Calculated properties

formula & space group & case & method & remark & isotropic ²⁷Al hyperfine coupling a [MHz] & axial ²⁷Al hyperfine coupling b (A∥ = a + 2b) [MHz] \\
\hline
aluminum nitride & - & Ti_Al-Sc_Al associate, charge -1, spin 1, about Cs symmetry, nucleus: Al with 4 N at 1.81 to 1.91 Å, 3.18 Å from the atom with the most spin, mean of 2 alike & PBEsol on HSE06 geometries & the isotropic part lacks core polarization & 10.3 & 0.66 \\
α-Al2O3 & R-3c & Ca on Al's site next to N on O's site, charge +1, spin 1/2, about C1 symmetry, nucleus: Al with 6 O at 1.83 to 2.01 Å, 2.63 Å from the atom with the most spin & DD-PBE0 on HSE06 geometries & this charge is never the stable one; the isotropic part lacks core polarization & 15.7 & 1.68 \\